Simulation summary

| crystal | space group | system | functional | remark | E_step per period (μ halfway between the pure-element limits) [meV] | step energy per unit length at chemical potentials midway between the pure-element limits [meV/Å] | step formation energy per period in the Ti-rich limit (μ_Ti of pure Ti) [meV] | step formation energy per period in the N-rich limit (μ_N of pure N) [meV] |
|---|---|---|---|---|---|---|---|---|
| TiN | Fm-3m | A step (close-packed, with a square microfacet) on the Ti-ended (111) surface, unreconstructed, one layer high, from the vicinal (112) surface with terraces 6.9 Å wide, lowest-energy edge termination in PBEsol at midway chemical potentials, whose least coordinated atom is N with 3 neighbours, with 1.3 more N atoms per period than the crystal and its terraces would have | RPBE on rescaled PBEsol geometries | the same calculation in r2SCAN+rVV10 missed its lab check; a single point with large forces left, so relaxing it would change the energy; the unreconstructed terrace may be unstable against steps | -752 | -248.4 | 1294 | -2798 |